Simulation summary

| Compound | Symmetry | Method | Formation energy [eV/atom] |
|---|---|---|---|
| CrGa4Co3Sr8As4O12 | P-42m | r²SCAN | -2.05 |
| Ti15MnC10 | R3m | r²SCAN | -0.80 |
| In3Fe2MnO9 | Cmcm | r2SCAN+U | -1.87 |
| GaCoSb2 | P2_1/c | r2SCAN+rVV10 | -0.07 |
| ReCN | P-3m1 | r²SCAN | 0.13 |
| GaSc2O4 | P2_1/c | r²SCAN | -3.16 |
| SnTi2S6 | P-31m | rev-vdW-DF2 | -1.00 |
| HfNi4As4 | Pm | r2SCAN+rVV10 | -0.47 |
| TaHf3PaCa3O14 | R-3m | r²SCAN | -3.64 |
| ZnGaCN3 | P-42_1m | r2SCAN+rVV10 | -0.33 |
| Ni4Co2B | P2_1/c | r²SCAN | -0.10 |
| CuAgSF6 | Cmcm | r2SCAN+rVV10 | -1.43 |